When Co2GaGe2 (space group P-3m1) (slab: large) is calculated with r²SCAN (remark: +2.25 eV on another face), the ΔE(C*) − ΔE(CH3*) computed with r2SCAN is 2.73 eV.